crystal & symmetry & case & theory & remark & result \\
\hline
InGaZnO$_4$ in the amorphous state & - & In atom (bonded to 5 O; 2.88 Å from the defect) at an O vacancy (charge +2; the missing O was bonded to 3 In and 1 Zn; nearest metals In at 2.1 Å, Zn at 2.2 Å, In at 2.4 Å, In at 2.9 Å and Ga at 3.0 Å) & HSE06 on r2SCAN geometries & such values missed their lab check, which had only other elements; a learned potential made the glass & nuclear quadrupole interaction constant C_Q(¹¹⁵In) -309 MHz \\
gas-phase DI channel e⁻ + RhHCl → 2e⁻ + RhCl⁺ + H & - & - & B2GP-PLYP-D3(BJ)//ωB97X-D3(BJ) & not checked against measurements & minimum energy thermochemically required for the reaction at 0 K 11.50 eV \\
wurtzite aluminum nitride & P6$_3$mc & B$_{Al}$, q = +1, S = 1/2, approximate Cs symmetry & PBEsol on HSE06 geometries & - & total spin population on the Al atoms 0.02 electrons; total spin population on the B atoms 0.00 electrons; total spin population on the N atoms 0.97 electrons \\
clean (001) surface of C54-type TiSi$_2$ & - & MoO2Cl2 adsorbed on a full inhibitor layer of pyridine (bound by pyridine → C5H4N* + H*; 3.8 per nm²), less one molecule per cell,, 1.57 nm² supercell, gas pressure 10 Pa & transition-state theory on r2SCAN+rVV10 & not checked against measurements; the slab has a lower form; with estimated vibrations & log10(equilibrium coverage) of the molecularly adsorbed species at 400 °C, as a fraction of sites and with reactions neglected -1.6 \\
intermediate in the aqueous cleavage of the Si-F bond of Si(SiH3)3-F (a cluster model of silicon after a halogen's etch) by OH⁻ & - & 6 further explicit waters, etchant at 1 mol/L, associative path; at this point: adduct & B3LYP-D4/C-PCM & - & length of the Si–F bond to the leaving group 1.888 Å; d(Si–O) of the new bond 1.818 Å; angle between the newly formed bond and the leaving-group bond 178 deg \\
TMA/RuAl(110) (clean surface) & - & molecular adsorption, coverage 1.00 nm⁻² & r2SCAN+rVV10 & - & d(Al_ads–Al_surf), shortest 2.68 Å; shortest Al(adsorbate)-Ru(surface) bond length 2.51 Å; shortest C(adsorbate)-Ru(surface) bond length 2.33 Å; largest Δr(Al–C) upon adsorption 0.177 Å; largest Δr(C–H) upon adsorption 0.019 Å \\
gas-phase abstraction Cu(iPr-amd) + CH3 → Cu(CH3CH(CH2)NC(CH3)NCH(CH3)CH3) + CH4 & - & iPr-amd: N,N'-diisopropylacetamidinate & transition-state theory with Eckart tunneling on PW6B95-D3(BJ)//ωB97X-D3(BJ) & not checked against measurements; the pair may be trapped as a complex & log10 k at 100 °C (high-pressure limit, k in cm³ molecule⁻¹ s⁻¹) -17.1; log10 k at 200 °C (high-pressure limit, k in cm³ molecule⁻¹ s⁻¹) -16.6; log10 k at 300 °C (high-pressure limit, k in cm³ molecule⁻¹ s⁻¹) -16.2; log10 k at 400 °C (high-pressure limit, k in cm³ molecule⁻¹ s⁻¹) -15.9 \\
rutile-structured TiO$_2$ with Ti-site Si substitution (1 in 8 f.u.) & - & (101)-oriented film, in-plane lattice fixed to that of MoO$_2$, space group P1, axes as in undistorted rutile & PBEsol on r2SCAN+rVV10 geometries & not checked against measurements & average BEC of Ti along a 4.88 e; site-averaged b-axis Born effective charge of titanium 5.11 e; site-averaged BEC of Ti along c 7.08 e; average BEC of Si along a 4.04 e; site-averaged b-axis Born effective charge of silicon 4.35 e; site-averaged BEC of Si along c 5.56 e \\
Bi$_2$CuZr$_6$ & P-62m & at the r2SCAN equilibrium geometry & r2SCAN+SOC + Boltzmann transport with a constant relaxation time & the same calculation in r2SCAN missed its lab check on Hall coefficients for a constant mean free path; so anisotropic that a polycrystal's value can lie far from the mean & 295 K ordinary Hall coeff. (low field, B along a, − for electrons, + for holes) 0.945 ×10⁻¹⁰ m³/C; initial slope dρ_H/dB of the ordinary Hall resistivity at 295 K for B ∥ c (negative if electron-like) 30.7 ×10⁻¹⁰ m³/C; ordinary Hall effect (OHE) coefficient averaged over orientations at 295 K (weak field, negative for electrons) 10.9 ×10⁻¹⁰ m³/C \\
methylated a-SiO$_2$ (SiOCH model) with 2.8 Si-CH$_3$ and 1.4 OH per nm² & - & reaction O-H* + SiH3Cl → O-SiH3* + HCl, simulation cell cross-section 1.45 nm² & optB88-vdW//r2SCAN+rVV10 & not checked against measurements; one patch of a glass that a learned potential made; the slab may have a lower form & adsorbed-product state energy with respect to the isolated reactants -0.53 eV; overall energy change of reaction from isolated reactants to isolated products -0.25 eV; desorption energy of the gaseous by-product 0.28 eV \\
an O vacancy near the interface of SiO2 on GaN(1-100) & - & 1.4 Å into the amorphous SiO2 from interface 2, at a site bonded to 2 Si & HSE06 hybrid DFT & one site in one model & net spin polarization N↑ − N↓ in charge state +2 0.00 μB; shortest Si–Si internuclear distance across the vacancy with defect charge q = +2 4.52 Å \\
gas-phase dissociation HNsBu2 → CH3CHNHCH(CH3)CH2CH3 + C2H5 & - & parent molecule: di-sec-butylamine & B2GP-PLYP-D3(BJ)//ωB97X-D3(BJ) & not checked against measurements & bond dissociation energy D_0 3.23 eV \\
aqueous-phase scission of the Si-C linkage by F⁻ in the Si(OH)$_3$-CH$_3$ cluster representing a low-κ organosilicate dielectric & - & 3 additional explicit water molecules, 1 M etchant, associative mechanism & ωB97M-V/SMD//B3LYP-D4 & this method missed its lab check & gas-phase electronic component of the free-energy barrier at 25 °C 24.8 kJ/mol; continuum solvation contribution to the Gibbs energy of activation at 25 °C 74.8 kJ/mol; zero-point correction to the Gibbs free energy barrier at 25 °C 1.4 kJ/mol; thermal enthalpy contribution to the Gibbs free energy of activation at 25 °C -3.6 kJ/mol; entropy correction (-TΔS) to the Gibbs activation energy at 25 °C 60.8 kJ/mol \\
2H-MoTe2 & P63/mmc & Sb on Mo's site, with the pure elements as reservoirs & r2SCAN+rVV10 with HSE06 band edges & not checked against measurements & formation energy for E$_F$ in the middle of the band gap 3.44 eV; stable charge state q at midgap E$_F$ -1 e \\
beta-silicon nitride & - & N$_{i}$, charge +1, on the N site with 3 Si at 1.73 Å, atom: N with 1 N at 1.24 Å and 2 Si at 1.77 to 1.86 Å, part of the defect & r2SCAN meta-GGA & - & ground-state partial charge on nitrogen from Bader analysis -0.89 e \\
cubic diamond (carbon) & - & K$_{C}$ & r2SCAN with HSE06 band edges & - & ZPL position for electron capture by a center of charge +1 3.03 eV; structural relaxation energy after a defect of charge +1 captures an electron 0.21 eV; mean phonon energy ħω for electron capture at q = +1 73 meV; lower limit on the Huang–Rhys factor for electron capture by a center of charge +1 2.9; classical electron capture barrier for charge state +1 9.32 eV; spectral width of the emission at room temperature (e⁻ capture, initial q = +1) 0.31 eV \\
wet-etch step in which aqueous HF$_2$⁻ breaks the Hf-O bond of the HfO$_2$ cluster model Hf(OH)$_3$-OHf(OH)$_3$ & - & 1 M etchant, 2 more waters treated explicitly, bond from the metal to the incoming group forms first & ωB97M-V/C-PCM//B3LYP-D4 & this method missed its lab check; the change with temperature is unreliable; the metal has fewer neighbors than in many solids, so may react far more easily than its film; the metal may hold too few waters; ωB97M-V's barriers on metals are below measured ones; forms with a further bridge, which can be much lower, were left out & log10 of the pseudo-first-order Eyring rate constant per bond in s⁻¹ at 80 °C and 1 mol/L etchant 1.9 \\
the gas-phase dissociative ionization e⁻ + SiH3(NC4H8) → SiH2(NC4H8) + H⁺ + 2 e⁻ & - & ligand: pyrrolidino & B2GP-PLYP-D3(BJ)//ωB97X-D3(BJ) & not checked against measurements & minimum energy thermochemically required for the reaction at 0 K 17.26 eV \\
CeCo4B4-type B$_4$LuRh$_4$ & - & at the r2SCAN equilibrium geometry & LAK & - & Fermi velocity averaged over the Fermi surface 4.05 ×10⁵ m/s \\
Mo(N(CH3)2)3 adsorbed on Mo/N-terminated β-Mo2N(001) & - & - & optB88-vdW//rev-vdW-DF2 & the same calculation in rev-vdW-DF2 missed its lab check & formation energy w.r.t. Mo(s) + CH$_4$(g) + NH$_3$(g) + H$_2$(g) 2.49 eV \\
F at a Σ = 7 (321)[-111] symmetric tilt boundary in BCC Mo & - & area per solute atom of 0.93 nm² & RPBE & only its sign in r2SCAN was checked against measurements & solute-induced change in the work of separation per solute atom in the Rice-Wang model, solute staying where cleavage leaves it (negative = embrittling) -3.42 eV \\
gaseous SiH3(NH2) & - & name: aminosilane & PBE0-D3(BJ)//ωB97X-D3(BJ) & not checked against measurements & ionization energy without geometry relaxation 9.79 eV; adiabatic ionization potential 9.34 eV \\
otherwise H-passivated Si(001)-2×1 surface with rebonded SB steps & - & reaction SiH3* + H* → SiH2* + H2(g) (elimination from an adsorbed fragment; the group's H leaves with the other site's H) at two neighbouring rebonded atoms at a step's foot (Si-SiH3 and Si-H), periodic surface cell, 4.73 nm² & HSE06-D3(BJ)//r2SCAN+rVV10 & not checked against measurements & net reaction energy to the desorbed, separated products 1.26 eV; surface reaction energy excluding product desorption 1.17 eV; desorption energy of the gaseous product 0.08 eV \\
Li$_2$MgPb & Fm-3m & - & PBEsol + Boltzmann transport with electron-phonon scattering & the same calculation in r2SCAN missed its lab check & electron-phonon resistivity ρ$_e$-ph at T = 295 K 17.6 uOhm cm; electron mean free path at 295 K, ρλ/ρ$_{ph}$ 10.1 nm \\
Fe on W's site beside a vacancy of S in free-standing monolayer 2H-WS2 & - & - & dielectric-dependent range-separated hybrid r2SCAN & such values missed their lab check & E(-/2-) - E$_{VBM}$ 2.74 eV; E$_{CBM}$ - E(-/2-) 0.19 eV; position of the -1/-2 defect transition level relative to E$_{vac}$ -3.69 eV \\
amorphous HfO2 with 6.7 OH per nm² & - & Cl atom (in Cl5Si2; bonded to Si; one of 5 alike) of reacted Si2Cl6 (split into Cl5Si2 (on O) and Cl (with no bond to the surface)), coverage 0.84 per nm² & HSE06 ΔSCF on r2SCAN+rVV10 geometries & not checked against measurements; one small patch, and a learned potential made the glass; other products may be lower & Cl 2p3/2 core-level shift with respect to Si-bound Cl in gaseous Si$_2$Cl$_6$ -1.70 eV \\
self-supporting (101)-cut sheet of tetragonal anatase (I41/amd) TiO$_2$ made up of 6 layers of cations & - & zero adsorbate coverage & one-shot HSE06 on r2SCAN+rVV10 orbitals and geometries & not checked against measurements; the k-mesh can miss a band edge & IP (average of both sides) 8.39 eV \\
initially clean bixbyite In$_2$O$_3$(111) with 5.1 O atoms per nm² each replaced by 2 Br & - & reaction O(surface) + 2 HBr(g) → 2 Br(surface) + H2O(g), 1.78 nm^2 surface supercell & HSE06//r2SCAN+rVV10 & not checked against measurements; a rebuilt layer, which a real surface needn't reach & ΔE$_r$ averaged over coverage from 0 to this value -1.91 eV; average ΔE of reaction over the coverage range from 3.4 per nm² to the present coverage -1.07 eV \\
TiBr$_4$ on an isolated monolayer of MoS$_2$ & - & molecular adsorption, coverage 0.72 nm⁻² & r2SCAN+rVV10 & - & E$_{def}$(surface) 0.00 eV; ΔE$_{def}$ of the adsorbate 0.00 eV; interaction energy between the distorted adsorbate and distorted surface -0.47 eV; nonlocal vdW term of the adsorption energy -0.37 eV; change in zero-point vibrational energy on adsorption 0.01 eV; highest harmonic wavenumber of the adsorbate 394 cm⁻¹ \\
gaseous WOCl & - & 10 Pa in N$_2$ carrier gas at 100 Pa & unimolecular rate theory on ωB97M(2)//PBE0-D3(BJ) & the same calculation in ωB97M-V missed its lab check on main-group rates; spin-orbit coupling is treated only roughly; a ground state's spin is unsure & log10 of the upper-bound overall first-order rate of one-step unimolecular decomposition in s⁻¹ at 100 °C -51.3; log10 of the upper-bound overall first-order rate of one-step unimolecular decomposition in s⁻¹ at 200 °C -38.4; log10 of the upper-bound overall first-order rate of one-step unimolecular decomposition in s⁻¹ at 300 °C -30.1; log10 of the upper-bound overall first-order rate of one-step unimolecular decomposition in s⁻¹ at 400 °C -24.2 \\
platinum & Fm-3m & isolated [110] wire in vacuum, 1.26 nm in diameter,, 23-atom repeat unit & DFT (PBEsol) & - & mean change in bond length after relaxation, relative to the as-cut structure -0.9 %; greatest width of the nanowire between atomic centres 11.4 Å \\
tetragonal Ge$_3$Nb$_5$ & - & at the r2SCAN equilibrium geometry & r2SCAN + Boltzmann transport with a constant relaxation time & this method missed its lab check on Hall coefficients for a constant mean free path & 295 K ordinary Hall coeff. (low field, B along a, − for electrons, + for holes) -11.0 ×10⁻¹⁰ m³/C; initial slope dρ_H/dB of the ordinary Hall resistivity at 295 K for B ∥ c (negative if electron-like) -5.74 ×10⁻¹⁰ m³/C; ordinary Hall effect (OHE) coefficient averaged over orientations at 295 K (weak field, negative for electrons) -9.25 ×10⁻¹⁰ m³/C \\